DFT results

We ran PBE on NiPt(10-10) surface (R-3m, rhombohedral) (4.7 Å film) and found that its work function is 5.22 eV. When Mg2SnZn9O12 (P31m) is calculated with LDA (remark: doubtful: it includes the strain energy of another functional's geometry), the energy of mixing from MgZn3O4 and SnZn3O4 in the P3m1 structure is 13.13 meV/atom. When a neutral Se vacancy (next to 3 Nb) in NbWSe4 (P-6m2) (24-atom cell) is calculated with PBE+D3(BJ), the mean outward shift of the defect site's first shell of neighbours is 0.156 Å and the largest shift of a host atom is 0.286 Å. When Cd2GeSiO6 (R3, rhombohedral) is calculated with MACE-MPA-0 (machine-learned potential), the volume is 11.3 Å³ per atom. Experiment gives Ag (Fm-3m) a mean surface energy of 1.086 J/m². We ran PBE+D3(BJ) on Ag(111) surface (4.8 Å film) and found that its surface energy is 1.28 J/m². We ran r2SCAN on a neutral Br-on-Cl antisite defect (Br_Cl) (site 2 of 2) in a sheet of Zr4N4Cl3Br (36-atom cell) (remark: doubtful) and found that its electron affinity is 4.56 eV. When neutral H in an interstitial position (H_i) in MgSnAs2 (R3m, rhombohedral) (28-atom cell, from the pure elements) is calculated with PET-MAD-S 1.6 (machine-learned potential), the defect formation energy is 0.40 eV. We ran PBEsol on VAu4(110) surface (I4/m, tetragonal) (9.1 Å film) and found that its surface energy is 1.43 J/m². We ran HSE06@PBE on Cd2MgSeTe2(11-20) surface (P3m1, trigonal) (6.8 Å film) and found that its ionization potential is 6.03 eV. We ran PBEsol+D3(BJ) on Au2Ag (P-3m1, trigonal) and found that its density of states within about 0.2 eV of the Fermi level is 0.265 states/eV per atom and its mean Fermi velocity is 12.96 10⁵ m/s. When the (10-10) surface of Ge3Si (P63mc) (13.7 Å film, hydrogen-capped) is calculated with PBEsol, the ionization potential is 4.31 eV. In experiments on InGaO3 (β-Ga2O3 type, C2/m), the band gap is 3.3 eV (approximate). We ran PBE on InGaO3 II and found that its computed smallest direct gap is 2.099 eV. We ran r2SCAN on Ga2AlP2As(11-20) surface (P3m1, trigonal) (5.9 Å film) and found that its electron affinity is 5.02 eV. In experiments on Ni (Fm-3m), the work function is 5.03 eV (Richardson value with A = 1380 A/cm2K2, thermionic emission). When the (10-10) surface of hcp Ni (P63/mmc) (17.2 Å film) is calculated with LDA, the work function is 5.32 eV. We ran PET-MAD-S 1.6 (machine-learned potential) on Ti2CuAl (P4/mmm, tetragonal) and found that its elastic constant C44 is 94.32 GPa and its Poisson's ratio (Hill average) is 0.275. We ran PBE on SnPbZrTiO6 (Pmm2, orthorhombic) and found that its density is 6.471 g/cm³, its mean distance to the nearest neighbour is 2.024 Å, its lattice constant a is 5.610 Å, its lattice constant b is 5.621 Å, its lattice constant c is 4.565 Å and its mean distance from Pb to its 4 nearest neighbours is 2.538 Å.